1. Ti9In3O2 in C2/m, no. 12, (0 0 1) face: r2SCAN meta-GGA E_surf 1.52 J/m²
2. Sc5O7 in C2/m, no. 12, (2 0 -1) face: r2SCAN meta-GGA E_surf 1.25 J/m²
3. Ta2V3Mn in R-3m, no. 166, (01-15) face, no spin: r2SCAN meta-GGA E_surf 3.41 J/m²
4. Ca5Nb4O15 in P-3m1, (10-13) surface: r2SCAN+rVV10 (remark: perhaps lowered by a distortion) E_surf 1.52 J/m²
5. Y2CTe in R-3m, (10-17) surface: r2SCAN meta-GGA E_surf 0.80 J/m²
6. Zr24P8H in P2, no. 3, (0 1 0) face: r2SCAN+rVV10 E_surf 2.15 J/m²
7. Bi16O25 in I-42m, no. 121, (1 1 0) face: r2SCAN meta-GGA (remark: perhaps lowered by a distortion) E_surf 0.42 J/m²
8. FeNi4Zn3 in P4/mmm, no. 123, (0 0 1) face: r2SCAN meta-GGA E_surf 1.85 J/m²
9. SiBr2Cl2 in C2/c, (111) surface: r2SCAN+rVV10 E_surf 0.09 J/m²
10. CaGaGe in P6_3/mmc, no. 194, (11-28) face: r2SCAN meta-GGA E_surf 0.78 J/m²
11. Cu2MoBr6 in R-3, no. 148, (10-17) face: r2SCAN+rVV10 E_surf 0.20 J/m²
12. Pd5Ge in C2/m, no. 12, (0 1 1) face: RPBE E_surf 1.09 J/m²
13. LaPdPb in P-62m, no. 189, (20-21) face: r2SCAN meta-GGA E_surf 0.91 J/m²
14. ZrPd2Cu in I4/mmm, no. 139, (1 1 2) face: r2SCAN meta-GGA E_surf 1.77 J/m²
15. SnGeS4 in I-4, no. 82, (1 1 0) face: r2SCAN meta-GGA E_surf 0.40 J/m²
16. NaInSe2 in R-3m, (10-11) surface: r2SCAN meta-GGA E_surf 0.40 J/m²